Calculated properties

Sr$_3$Ca$_2$P$_3$O$_{12}$F (P1); r2SCAN meta-GGA; electron effective mass for density of states calculations: 0.51 m₀; N$_c$ at 300 K: 9.2e+18 per cm³; spacing of the two lowest CBs: 0.85 eV; hole effective mass m$_p$*: 20 m₀; hole DOS effective mass: 12 m₀; N$_v$ at 300 K: 1.1e+21 per cm³
C$_{16}$H$_{14}$O$_7$ (P$\bar{1}$); r2SCAN+rVV10; electron effective mass for density of states calculations: 11 m₀; N$_c$ at 300 K: 9.6e+20 per cm³; spacing of the two lowest CBs: 0.06 eV; hole effective mass m$_p$*: 12 m₀; hole DOS effective mass: 11 m₀; N$_v$ at 300 K: 8.9e+20 per cm³
AgTlRbBr$_6$ (C2); r2SCAN+rVV10; electron effective mass for density of states calculations: 4.2 m₀; N$_c$ at 300 K: 2.1e+20 per cm³; energy of the next same-spin conduction band above the lowest conduction band: 0.99 eV; hole effective mass m$_p$*: 7.1 m₀; hole DOS effective mass: 7.1 m₀; N$_v$ at 300 K: 4.7e+20 per cm³
Ni$_2$YSbO$_6$ (R3); r2SCAN+U; electron effective mass for density of states calculations: 0.35 m₀; N$_c$ at 300 K: 5.3e+18 per cm³; energy of the next same-spin conduction band above the lowest conduction band: 0.71 eV; spin splitting between the conduction band edges: 0.02 eV; hole effective mass m$_p$*: 7.4 m₀; hole DOS effective mass: 14 m₀
Cr$_5$KS$_8$ (C2/m); r2SCAN meta-GGA; electron effective mass for density of states calculations: 3.7 m₀; N$_c$ at 300 K: 1.8e+20 per cm³; energy of the next same-spin conduction band above the lowest conduction band: 0.05 eV; hole effective mass m$_p$*: 1.6 m₀; hole DOS effective mass: 2.4 m₀; N$_v$ at 300 K: 9.3e+19 per cm³
LiPuSnCl6 (P-31c); r2SCAN+rVV10; electron effective mass for density of states calculations: 10 m₀; N$_c$ at 300 K: 8.1e+20 per cm³; energy of the next same-spin conduction band above the lowest conduction band: 0.00 eV; spin splitting between the conduction band edges: 1.52 eV; hole DOS effective mass: 25 m₀; N$_v$ at 300 K: 3.2e+21 per cm³
Pu$_3$NpRb$_4$Te$_8$ (R$\bar{3}$m); r2SCAN+rVV10; electron effective mass for density of states calculations: 14 m₀; N$_c$ at 300 K: 1.4e+21 per cm³; energy of the next same-spin conduction band above the lowest conduction band: 0.00 eV; spin splitting between the conduction band edges: 1.09 eV; hole effective mass m$_p$*: 1.2 m₀; hole DOS effective mass: 0.94 m₀
C$_{11}$H$_6$ClMnO$_4$S (P$\bar{1}$); r2SCAN+rVV10; electron effective mass for density of states calculations: 9.1 m₀; N$_c$ at 300 K: 6.9e+20 per cm³; spacing of the two lowest CBs: 0.35 eV; hole DOS effective mass: 19 m₀; N$_v$ at 300 K: 2.1e+21 per cm³; energy separation between the two highest valence bands: 0.02 eV
PuCeSrN$_3$ (P2$_1$/m); r2SCAN meta-GGA; electron effective mass for density of states calculations: 9.0 m₀; N$_c$ at 300 K: 6.8e+20 per cm³; energy of the next same-spin conduction band above the lowest conduction band: 0.00 eV; spin splitting between the conduction band edges: 0.07 eV; hole effective mass m$_p$*: 6.2 m₀; hole DOS effective mass: 8.1 m₀
ScGeF7 (P21/m); r2SCAN meta-GGA; electron effective mass for density of states calculations: 3.4 m₀; N$_c$ at 300 K: 1.5e+20 per cm³; spacing of the two lowest CBs: 0.23 eV; hole effective mass m$_p$*: 5.8 m₀; hole DOS effective mass: 5.8 m₀; N$_v$ at 300 K: 3.5e+20 per cm³
WTeO6 (Fm-3m); r2SCAN meta-GGA; electron effective mass for density of states calculations: 0.65 m₀; N$_c$ at 300 K: 1.3e+19 per cm³; spacing of the two lowest CBs: 0.81 eV; hole effective mass m$_p$*: 1.7 m₀; hole DOS effective mass: 9.5 m₀; N$_v$ at 300 K: 7.3e+20 per cm³
ZnEuIO$_6$ (P312); r2SCAN meta-GGA; electron effective mass for density of states calculations: 7.4 m₀; N$_c$ at 300 K: 5.1e+20 per cm³; energy of the next same-spin conduction band above the lowest conduction band: 2.80 eV; spin splitting between the conduction band edges: 2.68 eV; hole effective mass m$_p$*: 3.2 m₀; hole DOS effective mass: 3.4 m₀
Bi4V2O11 (C2); r2SCAN meta-GGA; electron effective mass for density of states calculations: 5.3 m₀; N$_c$ at 300 K: 3.1e+20 per cm³; spacing of the two lowest CBs: 0.51 eV; hole effective mass m$_p$*: 4.8 m₀; hole DOS effective mass: 7.2 m₀; N$_v$ at 300 K: 4.9e+20 per cm³
Al$_2$RaAs$_2$O$_7$ (R32); r2SCAN meta-GGA; electron effective mass for density of states calculations: 5.7 m₀; N$_c$ at 300 K: 3.4e+20 per cm³; spacing of the two lowest CBs: 0.47 eV; hole effective mass m$_p$*: 5.7 m₀; hole DOS effective mass: 17 m₀; N$_v$ at 300 K: 1.8e+21 per cm³
Rb2GeOSe2 (C2/m); r2SCAN+rVV10; electron effective mass for density of states calculations: 0.40 m₀; N$_c$ at 300 K: 6.3e+18 per cm³; spacing of the two lowest CBs: 1.42 eV; hole effective mass m$_p$*: 2.6 m₀; hole DOS effective mass: 3.2 m₀; N$_v$ at 300 K: 1.5e+20 per cm³
Sm$_2$NdK$_3$Te$_6$ (C2/m); r2SCAN+rVV10; electron effective mass for density of states calculations: 1.3 m₀; N$_c$ at 300 K: 3.7e+19 per cm³; spacing of the two lowest CBs: 0.26 eV; hole effective mass m$_p$*: 0.53 m₀; hole DOS effective mass: 1.0 m₀; N$_v$ at 300 K: 2.6e+19 per cm³
NbY$_6$O$_{12}$ (R$\bar{3}$); r2SCAN meta-GGA; electron effective mass for density of states calculations: 5.9 m₀; N$_c$ at 300 K: 3.6e+20 per cm³; energy of the next same-spin conduction band above the lowest conduction band: 3.34 eV; hole effective mass m$_p$*: 7.7 m₀; hole DOS effective mass: 9.1 m₀; N$_v$ at 300 K: 6.8e+20 per cm³
Mg$_2$BaCl$_6$ (P$\bar{3}$1m); r2SCAN+rVV10; electron effective mass for density of states calculations: 0.45 m₀; N$_c$ at 300 K: 7.6e+18 per cm³; spacing of the two lowest CBs: 0.73 eV; hole effective mass m$_p$*: 5.3 m₀; hole DOS effective mass: 14 m₀; N$_v$ at 300 K: 1.3e+21 per cm³
La4O4SeS2 (Amm2); r2SCAN meta-GGA; electron effective mass for density of states calculations: 0.91 m₀; N$_c$ at 300 K: 2.2e+19 per cm³; spacing of the two lowest CBs: 0.53 eV; hole effective mass m$_p$*: 1.2 m₀; hole DOS effective mass: 1.6 m₀; N$_v$ at 300 K: 5.1e+19 per cm³
Pt$_2$PdSrO$_6$ (Cmmm); r2SCAN meta-GGA; electron effective mass for density of states calculations: 2.9 m₀; N$_c$ at 300 K: 1.2e+20 per cm³; spacing of the two lowest CBs: 0.39 eV; hole effective mass m$_p$*: 2.0 m₀; hole DOS effective mass: 3.1 m₀; N$_v$ at 300 K: 1.4e+20 per cm³
NpInNaBr$_6$ (P$\bar{3}$1c); r2SCAN+rVV10; electron effective mass for density of states calculations: 12 m₀; N$_c$ at 300 K: 1.1e+21 per cm³; energy of the next same-spin conduction band above the lowest conduction band: 0.00 eV; spin splitting between the conduction band edges: 0.67 eV; hole effective mass m$_p$*: 0.84 m₀; hole DOS effective mass: 0.51 m₀
ThNaRbBr$_6$ (P$\bar{3}$1c); r2SCAN+rVV10; electron effective mass for density of states calculations: 35 m₀; N$_c$ at 300 K: 5.2e+21 per cm³; spacing of the two lowest CBs: 0.00 eV; hole effective mass m$_p$*: 13 m₀; hole DOS effective mass: 21 m₀; N$_v$ at 300 K: 2.4e+21 per cm³
C10H14ClNO3 (P21); r2SCAN+rVV10; electron effective mass for density of states calculations: 18 m₀; N$_c$ at 300 K: 2e+21 per cm³; spacing of the two lowest CBs: 0.00 eV; hole effective mass m$_p$*: 10 m₀; hole DOS effective mass: 14 m₀; N$_v$ at 300 K: 1.3e+21 per cm³
NdOI (P4/nmm); r2SCAN+rVV10; electron effective mass for density of states calculations: 4.4 m₀; N$_c$ at 300 K: 2.3e+20 per cm³; spacing of the two lowest CBs: 0.00 eV; hole effective mass m$_p$*: 0.92 m₀; hole DOS effective mass: 4.1 m₀; N$_v$ at 300 K: 2.1e+20 per cm³
Al$_2$MgTeS$_6$ (C2/c); r2SCAN meta-GGA; electron effective mass for density of states calculations: 2.5 m₀; N$_c$ at 300 K: 1e+20 per cm³; spacing of the two lowest CBs: 0.05 eV; hole effective mass m$_p$*: 1.4 m₀; hole DOS effective mass: 2.9 m₀; N$_v$ at 300 K: 1.2e+20 per cm³
Tl$_3$SeO$_4$F (P$\bar{4}$3m); r2SCAN meta-GGA; electron effective mass for density of states calculations: 0.35 m₀; N$_c$ at 300 K: 5.2e+18 per cm³; spacing of the two lowest CBs: 1.45 eV; hole effective mass m$_p$*: 1.3 m₀; hole DOS effective mass: 4.8 m₀; N$_v$ at 300 K: 2.7e+20 per cm³
Ba$_5$Se$_4$S (Immm); r2SCAN+rVV10; electron effective mass for density of states calculations: 1.0 m₀; N$_c$ at 300 K: 2.6e+19 per cm³; spacing of the two lowest CBs: 0.04 eV; hole effective mass m$_p$*: 0.86 m₀; hole DOS effective mass: 2.2 m₀; N$_v$ at 300 K: 8e+19 per cm³
MgSrGe$_2$O$_6$ (C2/c); r2SCAN meta-GGA; electron effective mass for density of states calculations: 0.42 m₀; N$_c$ at 300 K: 6.9e+18 per cm³; spacing of the two lowest CBs: 1.61 eV; hole effective mass m$_p$*: 3.5 m₀; hole DOS effective mass: 3.5 m₀; N$_v$ at 300 K: 1.6e+20 per cm³
Cr$_3$BO$_6$ (Pnma); r2SCAN+U; electron effective mass for density of states calculations: 17 m₀; N$_c$ at 300 K: 1.8e+21 per cm³; energy of the next same-spin conduction band above the lowest conduction band: 0.00 eV; hole effective mass m$_p$*: 24 m₀; hole DOS effective mass: 19 m₀; N$_v$ at 300 K: 2e+21 per cm³
NbOBr$_2$Cl (C2); r2SCAN+rVV10; electron effective mass for density of states calculations: 7.1 m₀; N$_c$ at 300 K: 4.8e+20 per cm³; spacing of the two lowest CBs: 0.10 eV; hole effective mass m$_p$*: 2.3 m₀; hole DOS effective mass: 3.2 m₀; N$_v$ at 300 K: 1.4e+20 per cm³
CeNiP$_2$O$_8$ (P$\bar{3}$m1); r2SCAN+U; electron effective mass for density of states calculations: 34 m₀; N$_c$ at 300 K: 5e+21 per cm³; energy of the next same-spin conduction band above the lowest conduction band: 0.00 eV; hole effective mass m$_p$*: 2.6 m₀; hole DOS effective mass: 3.4 m₀; N$_v$ at 300 K: 1.5e+20 per cm³
Tl2HgUCl6 (P1); r2SCAN+U; electron effective mass for density of states calculations: 16 m₀; N$_c$ at 300 K: 1.6e+21 per cm³; energy of the next same-spin conduction band above the lowest conduction band: 0.46 eV; spin splitting between the conduction band edges: 1.00 eV; hole effective mass m$_p$*: 16 m₀; hole DOS effective mass: 9.5 m₀